First-principles data

Zr7Ba2O16 (space group R-3)
functional: r²SCAN
number of 5p electrons per barium atom in filled states: 5.9
barycentre of the filled part of the Ba 5p band referenced to the valence band edge Ev: -9.86 eV
number of 4d electrons per zirconium atom in filled states: 1.7
barycentre of the filled part of the Zr 4d band referenced to the valence band edge Ev: -2.87 eV
number of 2p electrons per oxygen atom in filled states: 5.0
barycentre of the filled part of the O 2p band referenced to the valence band edge Ev: -1.87 eV

Sn4Bi2Sb (space group R-3m)
functional: r²SCAN+rVV10
total DOS at the Fermi energy calculated with SOC: 0.40 per eV per atom

RuMnRbCl6 (space group P312)
functional: r²SCAN+U+rVV10 shifted to the HSE06 gap
refractive index at 589 nm (E ⊥ c): 1.98
n (E ∥ c, λ = 589 nm): 1.82

In5AuSr (space group P4/mmm)
functional: r²SCAN
volume: 26 A^3/atom

ScY2 (space group C2/m)
functional: r²SCAN
volume dependence of the magnetic moment, ∂ln m/∂ln V: 0.36
hydrostatic bulk modulus: 45.0 GPa

ZnRbFr2F6 (space group Fm-3m)
functional: r²SCAN
L*: 38
a* value: -9
b* coordinate in CIELAB colour space: -18
C*ab: 20

Ga6Mg2Ba (space group Immm)
functional: r²SCAN
elastic constant C11: 102 GPa
elastic constant C12: 24.0 GPa
elastic constant C13: 23.0 GPa
elastic constant C22: 53.4 GPa
elastic constant C23: 40.5 GPa
elastic constant C33: 133 GPa

GaAuNi (space group Cmcm)
functional: r²SCAN
modulus of rigidity: 41.7 GPa
Young's modulus (Y): 114 GPa
Poisson ratio: 0.36
ρ: 12.4 g/cm3
hydrostatic bulk modulus: 135 GPa
elastic anisotropy (universal index): 0.75

PdSrS2 (space group Cmcm)
functional: HSE06
calculated Eg: 1.4 eV

EuIF (space group P4/nmm)
functional: r²SCAN+rVV10
energy separation between the spin-up and spin-down valence band maxima: 3.14 eV
E_CBM(opposite spin) − E_CBM: 0.35 eV

AgNa5F6 (space group C2/m)
functional: r²SCAN
number of 4d electrons per silver atom in filled states: 10
barycentre of the filled part of the Ag 4d band referenced to the valence band edge Ev: -0.97 eV
number of 2p electrons per fluorine atom in filled states: 5.8
barycentre of the filled part of the F 2p band referenced to the valence band edge Ev: -3.24 eV

NiTeO4 (space group Imma)
functional: r²SCAN+U
electron effective mass: 0.58 m_0

V2Bi3NaO10 (space group P1)
functional: r²SCAN
elastic constant C45: 6.2 GPa
elastic constant C46: -2.7 GPa
elastic constant C56: -8.4 GPa

SrZnS2O8 (space group R-3)
functional: r²SCAN
elastic constant C11: 136 GPa
elastic constant C12: 48.1 GPa
elastic constant C13: 43.3 GPa
elastic constant C33: 85.3 GPa
elastic constant C44: 39.1 GPa
elastic constant C14: 6.5 GPa

NiHf2Ge2 (space group C2/m)
functional: r²SCAN
L*: 76
a* value: -1
b* coordinate in CIELAB colour space: 6
C*ab: 6

AuInAl (space group P4/nmm)
functional: r²SCAN
bandwidth of hyperbolic dispersion: 0.00 eV
average imaginary part of the interband relative permittivity (800–2500 nm): 20